Simulation summary

Task: estimate the DFT (r2SCAN) result for Y2Os2O7 (Fd-3m, no. 227).
Answer: formation energy per atom -2.36 eV per atom

Task: estimate the r2SCAN+rVV10 result for CsNaAl2Te2S2 (P-1, no. 2).
Answer: formation energy per atom -1.16 eV per atom

Q: What does DFT (r2SCAN) give for ScInO3 (Ibca, no. 73)?
A: The formation energy per atom is -2.83 eV per atom.

Task: estimate the DFT (r2SCAN) result for ZnTi3N4 (R3m).
Answer: formation energy per atom -1.48 eV per atom